Computed values

The etch step (*Si)3SiF + Cl(g) → (*Si)2SiClF + *Si• (Cl• breaking the Si-Si back bond) on F-terminated Si(111) with one F per top-layer Si atom (1.15 nm² supercell) was studied in r²SCAN+rVV10, where its length of the new Si-Cl bond in the product equals 2.06 Å.